DFT-HSE06 predicts that Al-site Zn paired with Al-site C (Zn$_\text{Al}$–C$_\text{Al}$) in α-Al$_2$O$_3$ (lowest-energy configuration for each charge state) (remark: not checked against measurements) has a hydrostatic strain-induced shift in formation energy for charge state q = 0 at ΔV/V = -1.5% of 152 meV, a hydrostatic strain-induced shift in formation energy for charge state q = 0 at ΔV/V = +1.5% of -161 meV, a formation enthalpy change of the defect in charge state 0 with -2% equibiaxial strain in the (001) plane of 103 meV, a formation enthalpy change of the defect in charge state 0 with +2% equibiaxial strain in the (001) plane of -187 meV, a strain-induced shift in formation energy for the lowest-energy defect orientation, uniaxial stress along [100], -1% strain, q = 0 of 8 meV and a strain-induced shift in formation energy for the lowest-energy defect orientation, uniaxial stress along [100], +1% strain, q = 0 of -46 meV.
DFT-HSE06 gives Si-site Sc paired with C-site S (Sc$_\text{Si}$–S$_\text{C}$) in 4H-CSi (lowest-energy configuration for each charge state) (remark: not checked against measurements) a variation in defect formation energy with Fermi level at the top of the valence band, charge state +1, isotropic volume change of -1.5% of 393 meV, a variation in defect formation energy with Fermi level at the top of the valence band, charge state +1, isotropic volume change of +1.5% of -384 meV, a formation energy at -2% (001) biaxial strain relative to the unstrained crystal, charge state +1, Fermi level at the valence band maximum of 1356 meV, a formation energy at +2% (001) biaxial strain relative to the unstrained crystal, charge state +1, Fermi level at the valence band maximum of -1123 meV, a ΔE$_f$ (q = +1, E$_F$ = E$_{VBM}$) at -1% strain under uniaxial stress along [100] of 310 meV and a ΔE$_f$ (q = +1, E$_F$ = E$_{VBM}$) at +1% strain under uniaxial stress along [100] of -215 meV.